ordered PbTe0.75S0.25 in Pm-3m, no. 221
functional: DFT-LDA
remark: doubtful: the cell and its end members may not have kept one structure
mixing energy relative to PbTe and PbS in the Fm-3m structure: 61.52 meV atom⁻¹